First-principles data

Experiment gives FRb (Fm-3m) a band gap of 10.4 eV. Calculations on FRb in #194 with LDA yield a calculated direct gap E$_g$,dir of 4.634 eV.
With PBE+U, we obtain for RbK2Mn2O4 in Cmcm an a of 6.341 Å, a length of lattice vector b of 9.936 Å and a unit-cell parameter c of 10.95 Å.
With LDA+SOC, we obtain for Li7Sn2 in Cmmm (+1.5% uniaxial strain along [010], other dimensions held) a near-Fermi-level density of states (DOS, window half-width ≈ 0.4 eV) of 0.168 states/eV per atom.
With HSE06+D3(BJ)-ATM, we obtain for ordered CdS$_{0.75}$Se$_{0.25}$ in #6 a calculated band-gap energy of 1.83 eV.